Calculated properties

- YbH2O2Cl in P21/m: rev-vdW-DF2 (remark: 4f levels left out) calculated smallest direct gap 4.677 eV
- Li2BaSrSb2 (11-20) in P-3m1, 12.1 Å film: HSE06 calculated smallest direct gap 1.549 eV
- MgPbSe2 in C2/m, (100) surface, 16.2 Å film: HSE12 calculated smallest direct gap 2.051 eV
- calcium metaplumbate (CaPbO3) in Pnma: HISS calculated smallest direct gap 2.200 eV
- B2CS (110) in I-42d, 7.3 Å film: r2SCAN+rVV10 calculated smallest direct gap 1.142 eV
- Fr2PtI6, (111) slab, about 13 Å thick (on the ordered crystal's own axes): r2SCAN calculated smallest direct gap 0.979 eV
- ZnSb2 in P4_32_12: HSE06 calculated smallest direct gap 1.367 eV
- MgCdI4 in P2/m, isolated sheet, 1 layer: TASK calculated smallest direct gap 3.693 eV
- MgSbSe2I (010) in C2/m, 6.1 Å film: r2SCAN calculated smallest direct gap 0.741 eV
- RaWF6 in R-3m, (11-20) surface, 3.8 Å film: HSE06 (remark: doubtful) calculated smallest direct gap 1.344 eV
- Ra2MgF6 in I4/mmm, (100) surface, 4.1 Å film: HSE12 calculated smallest direct gap 8.466 eV
- SnGeSe2 in P21/c: rVV10 calculated smallest direct gap 0.915 eV
- Ga5P3Sb2 in Imm2: HSE06 calculated smallest direct gap 0.936 eV
- Ga4AlP5 (11-20) in R3m, 5.8 Å film: r2SCAN calculated smallest direct gap 0.839 eV
- lithium sulphide (Li2S) in Pnma, (010) surface, 9.4 Å film: HISS calculated smallest direct gap 4.475 eV
- BeCdSSe in P3m1: HISS calculated smallest direct gap 2.459 eV, hole mass (harmonic mean over directions) 0.460 m_e
- Al2NP in R3m, (11-20) surface, 6.9 Å film: HSE06 calculated smallest direct gap 2.241 eV
- BiAs3Se6 (010) in P2_1/m, 5.7 Å film: r2SCAN calculated smallest direct gap 0.662 eV
- calcium magnesium oxide (CaMgO2), (010) slab, about 9 Å thick, with Cd for the outermost Mg: HSE06 calculated smallest direct gap 3.910 eV
- Ga4BNP4 (010) in Cm, 5.4 Å film: HSE06 calculated smallest direct gap 1.295 eV
- SrCuP (11-20) in P-6m2, 10.1 Å film: r2SCAN calculated smallest direct gap 0.327 eV
- CdHfF6 (001) in Fm-3m, 8.4 Å film: PBEsol calculated smallest direct gap 5.389 eV
- Cd3Hg2STe4 in P1, (010) surface, 6.7 Å film: HSE06 calculated smallest direct gap 1.941 eV
- Y3Sc2InN6 in C2/m: LDA calculated smallest direct gap 0.608 eV
- CaHgBr2 in R-3m: r2SCAN calculated smallest direct gap 3.861 eV
- SnGeO4 (001) in Pmmm, 9.8 Å film: PBEsol calculated smallest direct gap 0.903 eV
- Ca2AsH (100) in P4/nmm, 8.7 Å film: LDA calculated smallest direct gap 1.410 eV
- BaSiSe3 (001) in C2/m, 5.3 Å film: rev-vdW-DF2 calculated smallest direct gap 2.628 eV
- SrMg2As2 in P-3m1: HISS calculated smallest direct gap 2.734 eV
- SbGaTe3 in P21/m, sheet, 1 layer: HSEsol calculated smallest direct gap 0.935 eV
- Hg2Zn3Se4Te in R3m, (010) surface, 8.4 Å film: HSE06 calculated smallest direct gap 1.809 eV
- NaIrS2 (11-20) in P-3m1, 7.3 Å film: HISS calculated smallest direct gap 1.806 eV